Relaxed structures from a DFT study of W on Si's site at the Si core of the basal 90° Shockley partial in SiC (P63mc)

They can include metastable forms and reference structures, such as a clean host or a free molecule. Learned potentials proposed many of the starting structures, and made any amorphous part.

The defect in the dipole's cell (C448Si447W, charge -2), relaxed in r2SCAN:
896
Lattice="19.5304 -20.1947 -1.4829 17.7455 20.1947 1.5496 0 0 12.3107" pbc="T T T"
C 7.012 -2.981 -0.082
Si 5.334 -2.255 -0.096
C 19.105 -17.968 -0.003
Si 20.9 -17.345 -0.014
C 15.693 -15.421 0.019
C 20.987 -15.45 0.004
Si 17.462 -14.801 0.015
Si 22.777 -14.825 0.004
C 17.503 -12.905 0.026
C 22.817 -12.92 0.025
Si 15.737 -12.277 0.03
Si 21.043 -12.284 0.026
Si 26.39 -12.31 0.045
C 10.429 -10.42 0.03
C 15.738 -10.395 0.041
C 21.053 -10.389 0.039
C 26.4 -10.394 0.047
Si 13.963 -9.782 0.04
Si 19.273 -9.758 0.042
Si 24.62 -9.741 0.043
C 8.648 -7.955 0.006
C 24.617 -7.827 0.05
Si 10.42 -7.361 0.039
C 31.813 -5.319 0.045
Si 6.935 -4.855 -0.03
Si 28.188 -4.563 0.049
C 33.727 -2.808 0.028
C 28.169 -2.575 0.044
Si 31.942 -2.144 0.033
C 13.941 -7.901 0.053
C 19.25 -7.861 0.054
C 29.973 -7.823 0.054
Si 15.696 -7.259 0.058
Si 21.023 -7.226 0.053
Si 26.402 -7.167 0.051
C 10.412 -5.51 0.061
C 15.643 -5.374 0.076
C 20.967 -5.337 0.062
C 26.388 -5.249 0.053
Si 12.138 -4.821 0.08
Si 17.392 -4.726 0.073
Si 22.739 -4.685 0.059
C 12.082 -2.934 0.124
C 17.274 -2.833 0.086
C 22.613 -2.796 0.063
Si 15.48 -2.218 0.106
Si 20.79 -2.181 0.071
Si 26.199 -2.05 0.056
C 15.249 -0.333 0.131
C 20.553 -0.3 0.074
C 25.696 -0.236 0.064
Si 18.76 0.323 0.087
Si 10.32 -2.409 0.153
Si 13.426 0.279 0.185
C 9.896 -0.575 0.45
C 8.309 -0.56 1.102
Si 7.89 -2.393 1.443
C 2.935 -0.318 1.432
Si 4.76 0.293 1.377
C 4.94 2.184 1.44
Si 6.778 2.769 1.443
Si 18.245 -17.332 1.54
C 23.659 -15.47 1.539
Si 20.111 -14.811 1.547
Si 7.767 -7.355 1.539
C 7.78 -5.497 1.523
C 4.439 -2.876 1.455
Si 2.714 -2.214 1.465
C 34.881 -0.289 1.548
Si 36.68 0.334 1.538
Si 26.635 0.504 1.505
C 6.821 4.677 1.496
Si 10.429 10.444 1.544
C 15.801 12.31 1.538
C 21.1 12.282 1.537
Si 17.584 12.933 1.534
Si 22.872 12.883 1.537
Si 12.241 12.979 1.537
C 17.646 14.825 1.519
C 22.909 14.762 1.516
Si 14.095 15.491 1.523
Si 19.435 15.452 1.511
C 19.557 17.349 1.484
Si 17.81 17.997 1.495
C 18.333 -15.438 1.551
Si 14.832 -14.778 1.56
C 14.86 -12.891 1.568
C 20.154 -12.911 1.563
C 25.49 -12.944 1.577
Si 13.091 -12.277 1.569
Si 18.384 -12.281 1.566
Si 23.714 -12.291 1.568
C 13.089 -10.406 1.576
C 18.39 -10.392 1.578
C 23.726 -10.387 1.579
Si 11.313 -9.812 1.572
Si 16.614 -9.764 1.581
Si 21.943 -9.751 1.58
Si 27.292 -9.741 1.589
C 11.302 -7.947 1.579
C 16.588 -7.873 1.594
C 21.928 -7.849 1.59
C 27.297 -7.816 1.59
Si 13.053 -7.301 1.593
Si 18.352 -7.24 1.595
Si 23.708 -7.202 1.59
Si 29.08 -7.162 1.592
C 13.018 -5.425 1.615
C 18.293 -5.353 1.608
C 23.664 -5.309 1.596
C 29.093 -5.234 1.591
Si 9.542 -4.92 1.602
Si 14.752 -4.752 1.619
Si 20.054 -4.709 1.604
Si 30.925 -4.656 1.585
Si 25.447 -4.635 1.595
C 14.649 -2.859 1.645
C 19.929 -2.818 1.612
C 30.996 -2.764 1.58
C 25.343 -2.748 1.597
Si 18.124 -2.199 1.624
Si 34.664 -2.182 1.561
Si 23.481 -2.144 1.602
Si 29.187 -2.063 1.632
C 17.909 -0.314 1.634
C 23.168 -0.276 1.611
Si 21.397 0.338 1.616
Si 31.378 0.407 1.574
C 10.508 2.085 1.645
C 15.933 2.203 1.631
C 21.237 2.232 1.604
C 31.585 2.285 1.573
C 26.408 2.378 1.59
Si 12.303 2.77 1.639
Si 17.699 2.837 1.614
Si 22.984 2.873 1.596
Si 33.352 2.883 1.565
Si 28.15 2.972 1.573
C 12.236 4.673 1.597
C 17.612 4.727 1.592
C 22.917 4.762 1.584
C 28.182 4.848 1.58
Si 8.627 5.29 1.56
Si 14.02 5.332 1.593
Si 19.38 5.364 1.585
Si 24.669 5.419 1.581
Si 29.946 5.437 1.574
C 8.637 7.221 1.553
C 13.991 7.24 1.572
C 19.338 7.258 1.571
C 24.643 7.296 1.574
C 29.955 7.315 1.58
Si 12.204 7.867 1.566
Si 17.56 7.879 1.57
Si 22.872 7.888 1.57
Si 28.18 7.91 1.577
C 12.206 9.779 1.551
C 17.55 9.771 1.555
C 22.857 9.764 1.559
Si 15.777 10.409 1.552
Si 21.09 10.394 1.553
Si 26.398 10.373 1.567
C 9.557 -3.089 1.664
Si 12.867 -2.261 1.672
Si 16.102 0.309 1.659
C 12.574 -0.377 1.753
C 29.604 -0.248 1.794
Si 10.704 0.185 1.888
Si 7.491 0.207 2.751
C 5.621 -0.36 2.886
Si 6.935 -4.855 3.047
C 7.012 -2.981 2.995
Si 5.334 -2.255 2.982
Si 2.074 0.322 2.98
C 7.685 2.105 2.971
C 2.244 2.214 3.001
Si 4.056 2.827 2.988
Si 5.931 5.335 3.037
Si 22.071 15.421 3.047
C 16.896 17.365 3.038
C 19.111 -17.968 3.075
Si 20.903 -17.344 3.064
C 15.697 -15.419 3.097
C 20.988 -15.449 3.082
Si 17.465 -14.8 3.093
Si 22.778 -14.825 3.082
C 17.504 -12.905 3.104
C 22.817 -12.919 3.103
Si 15.738 -12.276 3.107
Si 21.043 -12.284 3.104
Si 26.39 -12.31 3.122
C 10.429 -10.417 3.108
C 15.738 -10.394 3.118
C 21.054 -10.389 3.116
C 26.4 -10.394 3.125
Si 13.963 -9.781 3.118
Si 19.273 -9.758 3.119
Si 24.62 -9.742 3.121
C 8.648 -7.954 3.084
C 13.941 -7.9 3.13
C 19.25 -7.861 3.131
C 24.615 -7.829 3.128
C 29.974 -7.824 3.132
Si 10.42 -7.361 3.117
Si 15.696 -7.259 3.136
Si 21.023 -7.226 3.131
Si 26.399 -7.17 3.129
C 10.412 -5.51 3.139
C 20.967 -5.337 3.14
C 26.382 -5.259 3.132
C 31.817 -5.319 3.123
Si 22.739 -4.685 3.137
Si 28.176 -4.568 3.138
C 22.614 -2.797 3.143
C 33.741 -2.811 3.106
C 28.159 -2.617 3.148
Si 26.214 -2.055 3.131
Si 31.967 -2.139 3.109
C 32.257 -0.257 3.096
C 25.833 -0.216 3.109
Si 24.052 0.363 3.127
Si 34.04 0.35 3.092
C 34.212 2.243 3.098
C 23.859 2.259 3.132
C 29.007 2.402 3.131
Si 9.544 2.693 3.137
Si 20.355 2.85 3.142
Si 30.759 2.94 3.116
Si 25.574 2.95 3.127
C 9.528 4.627 3.116
C 14.933 4.711 3.136
C 20.272 4.739 3.126
C 25.546 4.826 3.121
C 30.816 4.82 3.115
Si 11.32 5.298 3.127
Si 16.71 5.353 3.128
Si 22.033 5.377 3.122
Si 27.305 5.454 3.114
C 11.31 7.221 3.107
C 16.67 7.252 3.111
C 21.995 7.267 3.111
C 27.295 7.323 3.115
Si 9.531 7.869 3.093
Si 14.885 7.874 3.109
Si 20.221 7.881 3.108
Si 25.521 7.903 3.112
C 9.537 9.79 3.082
C 14.882 9.772 3.093
C 20.207 9.767 3.095
C 25.511 9.77 3.106
Si 13.105 10.419 3.088
Si 18.439 10.403 3.091
Si 23.739 10.381 3.096
C 13.128 12.328 3.077
C 18.458 12.299 3.075
C 23.739 12.257 3.081
Si 14.919 12.948 3.074
Si 20.235 12.917 3.072
C 14.977 14.842 3.062
C 20.29 14.807 3.053
Si 16.777 15.468 3.055
C 15.643 -5.374 3.153
Si 12.138 -4.821 3.158
Si 17.392 -4.726 3.151
C 12.082 -2.934 3.202
C 17.274 -2.834 3.165
Si 10.319 -2.409 3.231
Si 15.48 -2.218 3.184
Si 20.792 -2.183 3.15
C 15.249 -0.333 3.209
C 20.556 -0.302 3.158
Si 18.762 0.323 3.169
C 13.242 2.171 3.189
C 18.598 2.216 3.154
Si 15.018 2.818 3.167
Si 13.426 0.279 3.263
Si 28.809 0.541 3.295
C 9.896 -0.575 3.528
C 8.308 -0.56 4.18
C 4.439 -2.876 4.533
Si 7.89 -2.393 4.521
Si 2.714 -2.214 4.542
C 2.934 -0.318 4.509
Si 4.759 0.293 4.455
C 4.94 2.184 4.518
Si 6.778 2.769 4.52
Si 18.25 -17.331 4.619
C 23.66 -15.47 4.617
C 18.335 -15.438 4.629
Si 14.836 -14.774 4.637
Si 20.113 -14.81 4.625
C 14.862 -12.888 4.645
C 20.155 -12.91 4.64
Si 13.092 -12.274 4.647
Si 18.384 -12.281 4.644
Si 23.714 -12.291 4.646
Si 7.767 -7.354 4.617
C 7.779 -5.497 4.601
Si 34.675 -2.182 4.639
C 34.901 -0.29 4.626
Si 36.691 0.334 4.616
C 31.602 2.28 4.649
Si 33.365 2.884 4.641
C 6.821 4.677 4.574
Si 8.627 5.29 4.637
C 8.637 7.221 4.631
C 19.338 7.258 4.649
Si 12.204 7.867 4.644
Si 17.56 7.879 4.647
Si 22.871 7.889 4.648
C 12.207 9.779 4.629
C 17.55 9.771 4.633
C 22.856 9.765 4.637
Si 10.43 10.443 4.621
Si 15.777 10.409 4.629
Si 21.09 10.394 4.631
Si 26.398 10.375 4.644
C 15.801 12.31 4.615
C 21.1 12.283 4.615
Si 17.584 12.932 4.612
Si 22.872 12.884 4.615
Si 12.243 12.978 4.614
C 17.646 14.825 4.596
C 22.909 14.762 4.593
Si 14.099 15.49 4.601
Si 19.435 15.452 4.588
C 19.557 17.349 4.561
Si 17.812 17.997 4.57
C 18.013 19.893 4.554
C 25.49 -12.944 4.654
C 13.089 -10.404 4.655
C 18.39 -10.392 4.656
C 23.726 -10.387 4.657
Si 11.313 -9.811 4.65
Si 16.613 -9.764 4.659
Si 21.943 -9.751 4.658
Si 27.292 -9.741 4.667
C 11.302 -7.946 4.657
C 16.588 -7.874 4.672
C 21.928 -7.849 4.668
C 27.297 -7.817 4.668
Si 13.053 -7.3 4.671
Si 18.352 -7.241 4.673
Si 23.708 -7.202 4.668
Si 29.081 -7.164 4.671
C 13.018 -5.425 4.693
C 18.293 -5.354 4.686
C 23.664 -5.308 4.674
C 29.098 -5.238 4.668
Si 9.542 -4.92 4.679
Si 14.751 -4.753 4.697
Si 20.054 -4.71 4.682
Si 30.929 -4.654 4.661
Si 25.447 -4.633 4.671
C 9.557 -3.089 4.742
C 14.649 -2.859 4.722
C 19.929 -2.82 4.69
C 31.014 -2.761 4.654
C 25.347 -2.743 4.672
Si 12.866 -2.261 4.749
Si 18.125 -2.2 4.702
Si 23.492 -2.146 4.678
Si 29.224 -2.026 4.673
C 17.91 -0.316 4.712
C 23.216 -0.275 4.676
C 29.722 -0.197 4.715
Si 16.103 0.309 4.737
Si 21.424 0.338 4.686
Si 31.453 0.384 4.659
Si 26.705 0.523 4.651
C 10.508 2.085 4.723
C 15.933 2.203 4.709
C 21.244 2.23 4.68
C 26.436 2.389 4.665
Si 12.302 2.77 4.716
Si 17.699 2.837 4.691
Si 22.992 2.868 4.671
Si 28.167 3.028 4.663
C 12.236 4.673 4.675
C 17.612 4.727 4.67
C 22.92 4.759 4.661
C 28.18 4.882 4.658
Si 14.02 5.333 4.67
Si 19.38 5.364 4.663
Si 24.669 5.421 4.658
Si 29.949 5.45 4.653
C 13.991 7.24 4.65
C 24.642 7.298 4.652
C 29.956 7.324 4.658
Si 28.179 7.915 4.655
C 12.574 -0.378 4.83
Si 10.704 0.185 4.965
Si 7.491 0.207 5.829
C 5.62 -0.36 5.964
C 7.685 2.105 6.049
Si 20.903 -17.344 6.143
Si 6.935 -4.855 6.125
C 7.012 -2.981 6.073
Si 5.333 -2.254 6.059
Si 2.075 0.322 6.061
C 2.245 2.214 6.08
Si 4.056 2.827 6.066
Si 5.931 5.335 6.115
C 14.98 14.84 6.14
C 20.29 14.807 6.131
Si 22.07 15.421 6.124
Si 16.779 15.467 6.133
C 16.903 17.362 6.116
C 19.111 -17.968 6.156
C 15.697 -15.42 6.174
C 20.988 -15.449 6.16
Si 17.465 -14.8 6.171
Si 22.778 -14.825 6.16
C 17.503 -12.905 6.182
C 22.817 -12.919 6.181
Si 15.737 -12.276 6.186
Si 21.043 -12.284 6.182
Si 26.39 -12.31 6.2
C 10.429 -10.417 6.187
C 15.738 -10.394 6.196
C 21.053 -10.389 6.194
C 26.4 -10.395 6.203
Si 13.963 -9.781 6.197
Si 19.273 -9.758 6.197
Si 24.62 -9.742 6.199
C 8.648 -7.954 6.162
C 13.941 -7.9 6.209
C 19.25 -7.861 6.209
C 24.617 -7.828 6.205
C 29.975 -7.826 6.209
Si 10.42 -7.361 6.195
Si 15.696 -7.259 6.214
Si 21.023 -7.226 6.208
Si 26.401 -7.167 6.206
C 10.412 -5.51 6.217
C 15.643 -5.375 6.231
C 20.967 -5.337 6.218
C 26.385 -5.251 6.208
C 31.818 -5.319 6.201
Si 12.138 -4.821 6.236
Si 17.392 -4.726 6.228
Si 22.739 -4.684 6.214
Si 28.184 -4.56 6.204
C 17.273 -2.835 6.242
C 22.617 -2.795 6.218
C 33.752 -2.815 6.184
C 28.178 -2.596 6.198
Si 20.795 -2.184 6.226
Si 26.217 -2.053 6.211
Si 31.984 -2.142 6.188
C 20.573 -0.302 6.229
C 32.306 -0.265 6.181
C 25.836 -0.222 6.218
Si 18.77 0.323 6.243
Si 34.067 0.349 6.174
Si 24.059 0.358 6.218
Si 28.834 0.548 6.171
C 18.601 2.216 6.23
C 34.221 2.243 6.177
C 23.864 2.255 6.21
C 29.026 2.422 6.19
Si 9.544 2.693 6.215
Si 15.017 2.818 6.245
Si 20.358 2.849 6.218
Si 25.579 2.949 6.202
Si 30.772 2.946 6.186
C 9.528 4.627 6.194
C 14.933 4.711 6.213
C 20.273 4.738 6.203
C 25.546 4.826 6.197
C 30.823 4.827 6.189
Si 11.32 5.298 6.205
Si 16.71 5.353 6.206
Si 22.035 5.376 6.198
Si 27.299 5.466 6.193
C 11.31 7.221 6.185
C 16.67 7.252 6.188
C 21.995 7.266 6.188
C 27.293 7.331 6.194
Si 9.531 7.869 6.17
Si 14.885 7.874 6.186
Si 20.222 7.881 6.185
Si 25.519 7.907 6.19
C 9.537 9.79 6.16
C 14.883 9.772 6.171
C 20.207 9.767 6.172
C 25.51 9.773 6.183
Si 13.105 10.419 6.166
Si 18.439 10.403 6.169
Si 23.738 10.382 6.174
C 13.128 12.328 6.155
C 18.458 12.299 6.153
C 23.739 12.258 6.158
Si 14.92 12.947 6.152
Si 20.234 12.917 6.15
C 12.082 -2.935 6.279
Si 10.319 -2.409 6.309
Si 15.48 -2.219 6.261
C 15.248 -0.334 6.286
Si 13.425 0.278 6.34
C 13.242 2.171 6.266
C 9.895 -0.575 6.606
C 8.308 -0.56 7.258
Si 4.759 0.293 7.533
C 4.439 -2.876 7.611
Si 7.89 -2.393 7.599
Si 2.714 -2.214 7.621
C 2.934 -0.318 7.589
C 29.714 -0.197 7.641
C 4.94 2.184 7.596
Si 6.778 2.769 7.598
C 19.559 17.349 7.64
C 18.014 19.893 7.637
Si 18.244 -17.332 7.698
C 23.659 -15.47 7.695
C 18.333 -15.439 7.707
Si 14.832 -14.779 7.715
Si 20.111 -14.811 7.703
C 14.86 -12.892 7.723
C 20.154 -12.911 7.718
C 25.49 -12.944 7.732
Si 13.09 -12.277 7.726
Si 18.384 -12.282 7.722
Si 23.714 -12.291 7.724
C 13.089 -10.406 7.733
C 18.39 -10.392 7.734
C 23.726 -10.387 7.734
Si 11.313 -9.812 7.729
Si 16.614 -9.764 7.737
Si 21.943 -9.751 7.735
Si 27.292 -9.741 7.744
C 11.302 -7.947 7.735
C 16.588 -7.874 7.75
C 21.928 -7.849 7.745
C 27.297 -7.817 7.745
Si 7.767 -7.355 7.695
Si 13.053 -7.301 7.749
Si 23.708 -7.202 7.745
Si 29.081 -7.164 7.745
C 7.779 -5.497 7.678
C 29.097 -5.239 7.74
Si 30.929 -4.654 7.738
Si 25.447 -4.633 7.749
C 31.013 -2.761 7.728
Si 34.675 -2.182 7.721
Si 29.222 -2.028 7.714
C 34.9 -0.29 7.719
Si 36.691 0.334 7.702
Si 31.449 0.383 7.7
C 31.601 2.28 7.72
C 26.433 2.39 7.741
Si 22.991 2.868 7.747
Si 33.364 2.883 7.717
Si 28.166 3.027 7.719
C 6.821 4.677 7.652
C 17.612 4.727 7.747
C 22.92 4.759 7.738
C 28.179 4.881 7.727
Si 8.627 5.29 7.715
Si 14.02 5.332 7.748
Si 19.381 5.364 7.739
Si 24.669 5.421 7.734
Si 29.949 5.45 7.728
C 8.637 7.221 7.709
C 13.991 7.24 7.728
C 19.338 7.258 7.726
C 24.642 7.298 7.729
C 29.956 7.324 7.734
Si 12.204 7.867 7.722
Si 17.56 7.879 7.725
Si 22.871 7.889 7.725
Si 28.179 7.915 7.735
C 12.207 9.778 7.707
C 17.551 9.771 7.71
C 22.856 9.765 7.714
Si 10.43 10.442 7.699
Si 15.777 10.409 7.707
Si 21.09 10.394 7.709
Si 26.398 10.375 7.723
C 15.801 12.309 7.693
C 21.1 12.283 7.692
Si 17.584 12.932 7.69
Si 22.872 12.884 7.693
Si 12.243 12.978 7.692
C 17.647 14.824 7.674
C 22.909 14.762 7.671
Si 14.103 15.487 7.678
Si 19.435 15.452 7.666
Si 17.813 17.997 7.65
Si 18.352 -7.241 7.75
C 13.018 -5.425 7.771
C 18.293 -5.354 7.763
C 23.664 -5.308 7.751
Si 9.542 -4.92 7.757
Si 14.751 -4.753 7.774
Si 20.054 -4.71 7.759
C 9.557 -3.089 7.819
C 14.649 -2.859 7.8
C 19.929 -2.82 7.765
C 25.347 -2.743 7.752
Si 12.866 -2.261 7.827
Si 18.125 -2.2 7.778
Si 23.492 -2.146 7.756
C 17.91 -0.315 7.784
C 23.215 -0.275 7.764
Si 16.103 0.309 7.812
Si 21.423 0.338 7.767
Si 26.688 0.525 7.79
C 10.508 2.085 7.8
C 15.933 2.203 7.786
C 21.244 2.23 7.756
Si 12.302 2.77 7.794
Si 17.699 2.837 7.768
C 12.236 4.673 7.752
C 12.574 -0.378 7.908
Si 10.704 0.185 8.043
Si 7.491 0.207 8.907
C 5.621 -0.36 9.042
Si 5.334 -2.255 9.137
Si 2.074 0.322 9.14
Si 28.81 0.54 9.061
C 7.685 2.105 9.126
Si 4.056 2.827 9.145
C 19.105 -17.968 9.233
Si 20.9 -17.345 9.221
C 20.987 -15.45 9.238
Si 17.461 -14.801 9.248
Si 22.777 -14.825 9.238
C 8.648 -7.955 9.24
Si 6.935 -4.855 9.203
C 7.012 -2.981 9.151
C 28.158 -2.618 9.249
C 2.244 2.214 9.159
C 29.004 2.398 9.249
Si 5.931 5.335 9.193
Si 9.531 7.869 9.248
C 9.537 9.79 9.238
C 14.883 9.772 9.249
C 20.207 9.767 9.25
Si 13.105 10.419 9.244
Si 18.439 10.403 9.247
C 13.128 12.328 9.233
C 18.458 12.299 9.231
C 23.739 12.257 9.236
Si 14.92 12.947 9.231
Si 20.234 12.917 9.228
C 14.979 14.84 9.219
C 20.29 14.807 9.209
Si 22.07 15.421 9.202
Si 16.779 15.467 9.212
C 16.903 17.363 9.195
C 15.693 -15.421 9.251
C 17.503 -12.906 9.259
C 22.817 -12.92 9.258
Si 15.737 -12.277 9.263
Si 21.043 -12.284 9.259
Si 26.39 -12.31 9.278
C 10.429 -10.42 9.265
C 15.738 -10.395 9.273
C 21.053 -10.389 9.272
C 26.4 -10.394 9.28
Si 13.962 -9.782 9.274
Si 19.273 -9.758 9.275
Si 24.62 -9.743 9.276
C 13.941 -7.901 9.286
C 19.25 -7.862 9.287
C 24.615 -7.829 9.283
C 29.974 -7.824 9.287
Si 10.42 -7.361 9.273
Si 15.696 -7.259 9.291
Si 21.023 -7.226 9.286
Si 26.399 -7.17 9.284
C 10.412 -5.51 9.294
C 15.643 -5.375 9.309
C 20.967 -5.337 9.295
C 26.382 -5.259 9.285
C 31.816 -5.319 9.278
Si 12.138 -4.821 9.313
Si 17.392 -4.726 9.306
Si 22.739 -4.685 9.291
Si 28.176 -4.569 9.27
C 17.273 -2.834 9.319
C 22.614 -2.797 9.294
C 33.74 -2.81 9.261
Si 15.48 -2.218 9.338
Si 20.792 -2.183 9.302
Si 26.214 -2.056 9.291
Si 31.966 -2.139 9.267
C 20.555 -0.302 9.3
C 32.251 -0.256 9.265
C 25.833 -0.215 9.33
Si 18.762 0.323 9.317
Si 24.05 0.365 9.311
Si 34.037 0.351 9.257
C 13.242 2.171 9.344
C 18.598 2.216 9.307
C 34.211 2.243 9.256
C 23.858 2.26 9.288
Si 9.544 2.693 9.293
Si 15.018 2.818 9.322
Si 20.355 2.85 9.294
Si 30.758 2.939 9.256
Si 25.572 2.952 9.281
C 9.528 4.627 9.271
C 14.933 4.711 9.291
C 20.272 4.739 9.28
C 25.545 4.827 9.273
C 30.815 4.818 9.263
Si 11.32 5.298 9.283
Si 16.71 5.353 9.283
Si 22.033 5.377 9.274
Si 27.304 5.453 9.273
C 11.31 7.221 9.262
C 16.67 7.252 9.266
C 21.995 7.267 9.265
C 27.295 7.322 9.273
Si 14.885 7.874 9.264
Si 20.221 7.881 9.263
Si 25.521 7.903 9.268
C 25.511 9.77 9.261
Si 23.739 10.381 9.252
C 12.082 -2.934 9.357
Si 10.319 -2.409 9.386
C 15.249 -0.333 9.363
Si 13.425 0.278 9.418
C 9.896 -0.575 9.683
C 8.309 -0.56 10.335
C 29.59 -0.247 10.57
Si 4.76 0.293 10.611
C 4.439 -2.876 10.689
Si 7.89 -2.393 10.676
Si 2.715 -2.214 10.699
C 2.936 -0.318 10.667
C 4.94 2.184 10.674
Si 6.778 2.769 10.676
C 6.821 4.677 10.729
C 22.909 14.762 10.749
Si 19.435 15.452 10.744
C 19.558 17.349 10.718
Si 17.812 17.997 10.73
C 18.013 19.893 10.719
Si 18.238 -17.333 10.774
C 23.659 -15.47 10.772
C 18.33 -15.44 10.784
Si 14.832 -14.778 10.793
Si 20.109 -14.812 10.78
C 14.861 -12.891 10.801
C 20.154 -12.911 10.796
C 25.49 -12.944 10.81
Si 13.09 -12.28 10.803
Si 18.384 -12.282 10.8
Si 23.713 -12.291 10.802
C 13.089 -10.408 10.81
C 18.39 -10.392 10.812
C 23.726 -10.387 10.812
Si 11.313 -9.813 10.806
Si 16.613 -9.765 10.815
Si 21.943 -9.751 10.813
Si 27.292 -9.741 10.822
C 11.302 -7.947 10.812
C 16.588 -7.874 10.827
C 21.928 -7.849 10.823
C 27.297 -7.817 10.823
Si 7.768 -7.355 10.772
Si 13.053 -7.301 10.826
Si 18.352 -7.24 10.828
Si 23.708 -7.202 10.823
Si 29.08 -7.162 10.824
C 7.78 -5.497 10.756
C 13.018 -5.425 10.848
C 18.293 -5.353 10.841
C 23.664 -5.309 10.829
C 29.093 -5.234 10.817
Si 9.542 -4.92 10.835
Si 20.054 -4.709 10.837
Si 30.924 -4.656 10.815
Si 25.447 -4.635 10.825
C 19.929 -2.818 10.843
C 30.995 -2.764 10.803
C 25.343 -2.748 10.826
Si 34.664 -2.182 10.799
Si 23.481 -2.144 10.833
Si 29.186 -2.064 10.758
C 23.168 -0.276 10.828
C 34.88 -0.289 10.796
Si 21.396 0.338 10.837
Si 36.68 0.334 10.779
Si 31.372 0.407 10.79
C 21.236 2.232 10.833
C 31.582 2.285 10.796
C 26.406 2.379 10.817
Si 17.699 2.837 10.845
Si 22.983 2.874 10.824
Si 33.351 2.882 10.794
Si 28.149 2.97 10.815
C 12.236 4.673 10.83
C 17.612 4.727 10.824
C 22.917 4.762 10.815
C 28.182 4.846 10.805
Si 8.627 5.29 10.793
Si 14.021 5.332 10.826
Si 19.38 5.364 10.817
Si 24.669 5.42 10.812
Si 29.946 5.436 10.808
C 8.637 7.221 10.786
C 13.991 7.24 10.805
C 19.338 7.258 10.804
C 24.642 7.296 10.807
C 29.955 7.315 10.812
Si 12.204 7.867 10.799
Si 17.56 7.879 10.802
Si 22.872 7.888 10.803
Si 28.18 7.91 10.813
C 12.207 9.779 10.784
C 17.55 9.771 10.788
C 22.856 9.764 10.792
Si 10.43 10.443 10.777
Si 15.777 10.409 10.785
Si 21.09 10.394 10.787
Si 26.398 10.373 10.8
C 15.801 12.31 10.772
C 21.1 12.282 10.77
Si 17.584 12.933 10.768
Si 22.872 12.883 10.77
Si 12.242 12.978 10.77
C 17.646 14.825 10.753
Si 14.099 15.49 10.756
Si 14.752 -4.752 10.852
C 9.557 -3.089 10.897
C 14.649 -2.859 10.877
Si 12.867 -2.261 10.904
Si 18.124 -2.199 10.856
C 17.909 -0.315 10.863
Si 16.102 0.309 10.89
Si 26.627 0.505 10.935
C 10.508 2.085 10.878
C 15.933 2.203 10.863
Si 12.303 2.77 10.872
C 12.574 -0.377 10.985
Si 10.704 0.185 11.121
Si 7.492 0.207 11.984
C 5.622 -0.36 12.119
Si 2.074 0.321 12.216
C 7.686 2.105 12.204
C 2.244 2.214 12.235
Si 4.056 2.827 12.222
C 32.204 -0.262 12.335
W 28.838 0.294 12.342
Si 34.01 0.35 12.329
C 34.2 2.242 12.332
C 29.004 2.38 12.348
Si 30.749 2.932 12.342
C 9.528 4.627 12.349
C 30.819 4.82 12.345
Si 5.931 5.335 12.27
Si 27.308 5.439 12.349
C 11.311 7.221 12.34
C 16.67 7.252 12.344
C 21.995 7.267 12.343
C 27.297 7.313 12.349
Si 9.531 7.869 12.326
Si 14.885 7.874 12.342
Si 20.221 7.881 12.341
Si 25.523 7.9 12.345
C 9.537 9.79 12.315
C 14.882 9.772 12.326
C 20.207 9.767 12.328
C 25.512 9.767 12.339
Si 13.105 10.419 12.322
Si 18.439 10.403 12.324
Si 23.74 10.379 12.329
C 13.128 12.328 12.311
C 18.458 12.299 12.309
C 23.74 12.256 12.314
Si 14.919 12.948 12.308
Si 20.235 12.917 12.306
C 14.977 14.842 12.297
C 20.29 14.807 12.287
Si 22.071 15.42 12.28
Si 16.777 15.468 12.289
C 16.896 17.365 12.273
Si 23.974 0.371 12.374
C 13.242 2.171 12.422
C 18.597 2.217 12.386
C 23.843 2.265 12.366
Si 9.544 2.693 12.37
Si 15.018 2.818 12.4
Si 20.354 2.85 12.373
Si 25.567 2.953 12.36
C 14.934 4.711 12.369
C 20.272 4.739 12.358
C 25.544 4.825 12.352
Si 11.32 5.298 12.36
Si 16.71 5.353 12.361
Si 22.033 5.377 12.354
C 18.012 19.892 13.792
